Calculated properties

ordered W<sub>0.75</sub>Mo<sub>0.25</sub>Se<sub>2</sub> (P-6m2, hexagonal); r2SCAN+rVV10; volume: 20.7 Å^3/atom
Sr2LuWO6 (C2/m); r2SCAN+D3(BJ); volume: 13.5 Å^3/atom
tin zinc oxide (Sn<sub>3</sub>ZnO<sub>4</sub>) (Amm2, orthorhombic); r2SCAN+rVV10; volume: 17.1 Å^3/atom
W2CoRu5 (I4/mmm); LDA; volume: 13.3 Å^3/atom